DFT results

Task: estimate the DFT (r2SCAN) result for the (010) surface of β-Ag2Te [P21/c] (6.6 Å film).
Answer: ionization potential 5.0 eV

Task: estimate the HSE06@PBE result for the tetragonal HfO$_{2}$(100) surface (5.3 Å film).
Answer: ionization potential 5.6 eV